Simulation summary

Within DFT (LDA), Ca₂CuAuZn₄Sn₂ in No. 38 (remark: doubtful: it includes the strain energy of another functional's geometry) is found to have an energy of mixing from CaAuZn2Sn and CaCuZn2Sn in the I4mm structure of -3.815 meV/atom.